Calculated properties

Formula  Space group  Method  Magnetization M [μ_B/atom]
Y6MoO12  R-3  r²SCAN  0.00